DFT results

Crystal & Symmetry & System & Theory & Remark & net spin moment [μ_B/atom] \\
\hline
intermetallic Mn$_{2}$Fe$_{2}$PdNi$_{5}$ & Pmmm & - & GGA-PBEsol & - & 1.41 \\
Ca$_{5}$MnP$_{4}$ (calcium manganese phosphide) & Cm & (010) surface plane, 8.1 Å film & r²SCAN & not the ground state & 0.40 \\
intermetallic Zr$_{8}$Cr$_{2}$FePt & C222 & - & optPBE-vdW & - & 0.03 \\
Fe$_2$Si$_2$U & I4/mmm & - & DFT-LDA & - & 0.02 \\
Ca$_{2}$RuIrO$_{6}$ (calcium ruthenium iridium oxide) & C2/m & - & MS2 & - & 0.29 \\
Mn$_{3}$B$_{4}$ (manganese boride) & Immm & - & HSE03 & - & 1.07 \\
IrCo2Pt & P4/nmm & (100) surface, 3.7 Å film & PBEsol+SOC & - & 1.08 \\
intermetallic Mg$_{6}$MnGa$_{2}$ & - & (10-10)-oriented film, about 14 Å thick (on the ordered crystal's own axes), with Sn for the outermost Ga & HSE12s & - & 0.50 \\